Simulation summary

According to RPBE, the Σ5 (310)[001] symmetric tilt grain boundary in θ-CuAl2 (remark: not checked against measurements) has a γGB of 0.250 J m-2. According to ωB97M-V//ωB97X-D3(BJ), gaseous IrCp(NMe3)⁺ (rearranged, cation of: (cyclopentadienyl)(trimethylamine)iridium) has a ground-state multiplicity of 2. According to optB88-vdW//r2SCAN+rVV10, an inhibitor layer of acetone (bound by acetone → C3H5O* + ½ H2) on clean (110) surface of molybdenum (1.54 nm² cell) (remark: r2SCAN+rVV10 missed its lab check on layers' densities and losses) has a reaction energy per additional molecule on increasing the coverage from 0 to 0.7 nm⁻² of -1.90 eV, a reaction energy per additional molecule on increasing the coverage from 0.7 to 1.3 nm⁻² of -1.89 eV, a reaction energy per additional molecule on increasing the coverage from 1.3 to 2 nm⁻² of -1.89 eV, a reaction energy per additional molecule on increasing the coverage from 2 to 2.6 nm⁻² of -1.92 eV, a reaction energy per additional molecule on increasing the coverage from 2.6 to 3.3 nm⁻² of -1.58 eV and a reaction energy per additional molecule on increasing the coverage from 3.3 to 3.9 nm⁻² of -1.37 eV. According to transition-state theory on optB88-vdW//r2SCAN+rVV10, the reaction MoO2Br2 → MoO2Br* + Br* at a full inhibitor layer of bis(dimethylamino)dimethylsilane (bound by SiMe2(NMe2)2 → SiC4H12N* + C2H6N*; 1.1 per nm²), less one molecule per cell, on bare (100) face of TiN (1.78 nm² cell, gas at 10 Pa) (remark: not checked against measurements; its electronic state is in doubt; the product can fall back, so it assumes a further step that takes 1 s; with estimated vibrations) has a log10 of the net rate per site in s⁻¹ at 250 °C, ignoring competing reactions of -4.4, a log10 of the net rate per site in s⁻¹ at 400 °C, ignoring competing reactions of -3.2 and a log10 of the net rate per site in s⁻¹ at 550 °C, ignoring competing reactions of -2.4. According to r2SCAN, an In atom (bonded to 5 O; 3.77 Å from the defect) at interstitial H (charge -1; as H on metal; nearest metals Zn at 1.7 Å, Ga at 1.7 Å, Zn at 2.8 Å, Zn at 2.9 Å and Ga at 3.1 Å) in amorphous InGaZnO_x (In/Ga/Zn molar ratio 5/1/3) (remark: not checked against measurements; a learned potential made the glass; usually not the lowest form at this charge; includes a lasting rearrangement of the glass; without the cell's charged background, about 0.2 eV higher per unit of positive charge; with the core hole its sign may differ) has an In 1s XPS binding energy shift (initial-state approximation) referenced to the mean of all In sites in the defect-free film of 0.22 eV and an initial-state contribution to the In 1s binding energy shift, referenced to the same atom with no defect present of -0.04 eV. According to B2GP-PLYP-D3(BJ)//ωB97X-D3(BJ), the gas-phase dissociative ionization e⁻ + SbO(OH) → SbO + OH⁺ + 2 e⁻ (remark: not checked against measurements) has a thermodynamic threshold energy at 0 K of 16.55 eV. According to r2SCAN, interstitial B in 4H-SiC (P63mc) (4H polytype, charge +1, C3v symmetry) has an average distance between the defect B atom and 3 neighboring C atoms of 1.741 Å and a net spin magnetic moment of 0 μB. At the transition-state theory on RPBE//r2SCAN+rVV10 level, the reaction GeH2(g) + Cl* → GeH2Cl* (insertion in a surface bond) at a surface Si atom that is rebonded to a step on Cl-covered Si(001)-2×1 with rebonded SB steps (4.73 nm² cell) (remark: not checked against measurements) shows a log10(rate/s⁻¹) per free site from the gas at 1 Torr, 400 °C of -3.3, a log10(rate/s⁻¹) per free site from the gas at 1 Torr, 600 °C of -2.0, a log10(rate/s⁻¹) per free site from the gas at 1 Torr, 800 °C of -1.2, a log10(rate/s⁻¹) per free site from the gas at 1 Torr, 1000 °C of -0.6, a log10 of the rate constant in s⁻¹ from the adsorbed state at 400 °C of 5.4 and a log10 of the rate constant in s⁻¹ from the adsorbed state at 600 °C of 7.2. According to r2SCAN, an Sr atom dissolved interstitially in amorphous Si3N4 (Fermi level at mid-gap) (remark: not checked against measurements; a learned potential made the glass; no lower charge was tried; the guest binds to a flaw of the glass in some cells) has a most stable charge state of 0.00 e. According to r2SCAN, an O atom (bonded to 3 In and 1 Ga; 3.12 Å from the defect) at interstitial H (charge +1; as a hydroxyl; nearest metals In at 2.6 Å, In at 2.7 Å, In at 2.7 Å, In at 3.0 Å and Ga at 3.0 Å) in amorphous oxide of In and Ga in the atomic ratio 1:1 (remark: not checked against measurements; a learned potential made the glass; includes a lasting rearrangement of the glass; without the cell's charged background, about 0.2 eV higher per unit of positive charge; with the core hole its sign may differ) has an O 1s XPS binding energy shift (initial-state approximation) referenced to the mean of all O sites in the defect-free film of 0.03 eV and an initial-state contribution to the O 1s binding energy shift, referenced to the same atom with no defect present of -0.02 eV. At the harmonic transition-state theory on optB88-vdW//rev-vdW-DF2 level, the reaction tmm* → CH2C(CH)CH2* + H* on Ru(10-15) (tmm: trimethylenemethane) (remark: the same calculation in rev-vdW-DF2 missed its lab check on barriers) shows a lg(k_fwd/s⁻¹) at 200 °C of 7.3, a lg(k_fwd/s⁻¹) at 300 °C of 8.4, a lg(k_fwd/s⁻¹) at 400 °C of 9.1 and a log10 of the backward rate constant in site⁻¹ s⁻¹ at 300 °C and unit coverages of 5.4. According to detailed balance with unit sticking on optB88-vdW//rev-vdW-DF2, adsorbed CH2NH on Si-terminated NiSi2(111) (remark: the same calculation in rev-vdW-DF2 missed its lab check on binding energies) has a log₁₀ of the desorption rate coefficient in s⁻¹ at 200 °C of 2.7, a log₁₀ of the desorption rate coefficient in s⁻¹ at 300 °C of 5.3 and a log₁₀ of the desorption rate coefficient in s⁻¹ at 400 °C of 7.0. At the ωB97M-V//r2SCAN+rVV10 level, MoO2Cl2 adsorbed on a full inhibitor layer of acetylacetone (enol) (bound by Hacac + OH* → C5H7O2* + H2O; 2.0 per nm²), less one molecule per cell, on amorphous TiO2 with 4.1 OH per 100 Å² of surface (1.46 nm² cell) (remark: not checked against measurements; a better pose may have been missed; one patch of a glass that a learned potential made) shows a molecular adsorption energy (negative if bound) of -1.08 eV. At the LAK ΔSCF on r2SCAN geometries level, an O atom (of a hydroxyl; neighbours Zn at 1.97 Å (which has 4 O), Zn at 2.05 Å (4 O), In at 2.31 Å (5 O); H at 0.986 Å; 0.99 Å from the defect) at interstitial H (charge -1; as a hydroxyl; nearest metals Zn at 2.4 Å, Zn at 2.4 Å, Zn at 2.5 Å, Ga at 2.8 Å and In at 3.0 Å) in amorphous In-Ga-Zn oxide (In:Ga:Zn = 1:1:2) (remark: a learned potential made the glass; it may ionize in a larger cell; metals trap two of the electrons, and in HSE06 such forms are almost never as stable as charge +1; without the cell's charged background, about 0.2 eV higher per unit of positive charge) shows an O 1s binding energy relative to the average for oxygen in the defect-free film of 1.09 eV. At the ωB97M-V//PBE0-D3(BJ) level, the gas-phase reaction MnH(CO)5 → Mn(CO)5 + H (remark: not checked against measurements) shows a bond dissociation energy at 298 K (as an enthalpy) of 285.1 kJ/mol, a Gibbs energy change on reaction at 298 K and 1 bar of 249 kJ/mol, a Gibbs energy change on reaction at 500 K and 1 bar of 224 kJ/mol and a Gibbs energy change on reaction at 700 K and 1 bar of 199 kJ/mol. At the r2SCAN ΔSCF on r2SCAN+rVV10 geometries level, a Ta atom (bonded to 5 Cl, and to O of the surface) of intact adsorbed TaCl5 on Ir(111), with a quarter layer of O in fcc hollows (2×2) (coverage 0.98 per nm²) (remark: its lab check passed, but had no case like this; its calibration, in a metal, may not carry over; at best metastable, as a reacted form is lower; a bond of the surface opens; less sure for a transition metal in a compound) shows an EB(Ta 4f7/2) (EF = 0, calibrated to one experimental line) of 24.90 eV. According to RPBE//r2SCAN+rVV10, the etch step CCl4(g) → CCl (on 2 Si and 1 Ti) + Cl (on 1 Si and 1 Ti) + 2 Cl (each on 1 Ti) (CCl4 breaking its C-Cl bond) on bare C54-TiSi2(001) (1.57 nm² cell) (remark: not checked against measurements; the surface is metastable, as it has a lower form) has a reaction energy referenced to the separated reactants of -6.44 eV. According to rev-vdW-DF2, adsorbed N2 on the Ni-terminated (100) surface of δ-Ni2Si (axis convention b < a < c) has a nearest surface Ni distance from adsorbate N of 1.82 Å and an internal N-N bond length of the adsorbate of 1.12 Å. According to HSE06 on r2SCAN+rVV10 geometries, a free-standing (0001) film of 5 cation layers cut from layered hexagonal (P63/mmc) GaN (indexed on a 3.3 × 3.3 × 4.7 Å cell, bare) (remark: this method missed its lab check; the k-mesh can miss a band edge) has a depth of the bulk valence band maximum below the average of the two surface vacuum levels of 5.30 eV. According to transition-state theory on optB88-vdW//r2SCAN+rVV10, H2 adsorbed on amorphous Al2O3 with 7.2 OH per nm², carrying the product of O-H* + RuO4 → O-RuO3(OH)* (1.11 nm² cell) (remark: not checked against measurements; one patch of a glass that a learned potential made; the slab has a lower form) has an activation energy for molecular desorption from the Arrhenius equation at 250 °C of 0.04 eV, a log10 of the rate constant for non-dissociative desorption in s⁻¹ at 150 °C of 12.5, a log10 of the rate constant for non-dissociative desorption in s⁻¹ at 250 °C of 12.6, a log10 of the rate constant for non-dissociative desorption in s⁻¹ at 350 °C of 12.7 and a log10 of the rate constant for non-dissociative desorption in s⁻¹ at 450 °C of 12.7. According to one-shot HSE06 on r2SCAN+rVV10 orbitals and geometries, a free-standing (001) film of 6 cation layers cut from polar orthorhombic (Pca21) ZrO2 (polar axis c, 1×2 cell, with 2 × (OH⁻ added on the positive face and H⁺ added on the negative face), doped with 2 N for O and 1 O vacancy per 53 Å² cell, dopants in the outermost cation layer at the polarization's negative face) (remark: not checked against measurements; sensitive to the arrangement of H; the k-mesh can miss a band edge) has an ionisation energy EI on the P+ side of 7.05 eV, an ionization potential of the negatively polarized surface of 7.22 eV, a P+ surface electron affinity of 2.22 eV, an electron affinity E_vac − EC on the side with negative bound polarization charge of 2.39 eV and a calculated band gap (counting any surface states) of 4.83 eV. According to rev-vdW-DF2 on r2SCAN+rVV10 geometries, one Li atom on free-standing monolayer 1H-MoSe2 with O in place of one Se of the upper face (remark: not checked against measurements) has a crossing barrier from the upper face to the lower face, with the landed adatom as initial state of 3.88 eV and a permeation barrier through the sheet from the lower side, relative to the adsorption site where the atom lands of 3.34 eV. At the r2SCAN with semicore states level, a Zn atom (bonded to 4 O at 1.95 to 2.06 Å) in amorphous oxide of Ga and Zn in the atomic ratio 1:5 (defect-free, quenched sample 1) (remark: such values missed their lab check; a learned potential made the glass) shows a ⁶⁷Zn NQCC (C_Q) of 16.7 MHz. At the B2GP-PLYP-D3(BJ)//ωB97X-D3(BJ) level, the gas-phase ion-pair formation e⁻ + Ge(OH)(hfac) → Ge(hfac)⁺ + OH⁻ + e⁻ (hfac: hexafluoroacetylacetonato) (remark: not checked against measurements) shows a thermodynamic threshold energy at 0 K of 9.15 eV.